Computed values

r²SCAN + T-matrix and Boltzmann transport run on 4H-silicon carbide, Hf substituting for Si (HfSi), 4H polytype, quasi-cubic (k) Si site, neutral, 1e20 defects/cm³ (remark: this method missed its lab check) finished: mean phonon-defect scattering rate at 2 THz (force-constant perturbation only) = 0.26 ns⁻¹, mean phonon-defect scattering rate at 3 THz (force-constant perturbation only) = 1.5 ns⁻¹, mean phonon-defect scattering rate at 4 THz (force-constant perturbation only) = 5.8 ns⁻¹, mean phonon-defect scattering rate at 6 THz (force-constant perturbation only) = 76 ns⁻¹, mean phonon-defect scattering rate at 8 THz (force-constant perturbation only) = 130 ns⁻¹, mean phonon-defect scattering rate at 12 THz (force-constant perturbation only) = 35 ns⁻¹
HSE06 (partly with r²SCAN force constants) + T-matrix and Boltzmann transport run on β-gallium(III) oxide [#12], C substituting for O (CO), threefold (two tetrahedral Ga neighbors) O site, charge +4, C relaxed off the site, like an interstitial beside a vacancy, no free-carrier scattering, 1e20 defects/cm³ (remark: the same calculation in r2SCAN missed its lab check on dopants that give free carriers; the defect's scattering is probably a little low; the longest shear waves are probably too slow; rough, as an atom is too loosely held to be harmonic) finished: mean phonon-defect scattering rate at 1 THz (force-constant perturbation only) = 120 ns⁻¹
r²SCAN + T-matrix and Boltzmann transport run on cubic diamond (carbon), substitutional Cu (CuC), charge -1, 2 unpaired electrons, no free-carrier scattering, 1e20 defects/cm³ (remark: this method missed its lab check on dopants that give free carriers; leaves out scattering by the defect's spin or reorientation; rough, as its spin state depends on the k-points) finished: mean phonon-defect scattering rate at 4 THz (force-constant perturbation only) = 2.3 ns⁻¹, mean phonon-defect scattering rate at 6 THz (force-constant perturbation only) = 17 ns⁻¹, mean phonon-defect scattering rate at 8 THz (force-constant perturbation only) = 99 ns⁻¹, mean phonon-defect scattering rate at 12 THz (force-constant perturbation only) = 270 ns⁻¹, mean phonon-defect scattering rate at 16 THz (force-constant perturbation only) = 200 ns⁻¹, mean phonon-defect scattering rate at 24 THz (force-constant perturbation only) = 110 ns⁻¹